LiAgSc2Se4 (space group I-4) was studied in r2SCAN+D3(BJ), where its energy of formation equals -1.4 eV/atom.
Within PBEsol, Cu2STe (space group I-42d) is found to have an energy of formation of -0.1 eV/atom.
CsZnIrCl6 (cesium zinc iridium chloride) (space group P312) was studied in LDA (remark: doubtful: it includes the strain energy of another functional's geometry), where its energy of formation equals -1.3 eV/atom.
Ir3CoRh4Mn4Si4 (space group P-43m) was studied in SCAN+rVV10 (remark: doubtful: it includes the strain energy of another functional's geometry), where its energy of formation equals -0.7 eV/atom.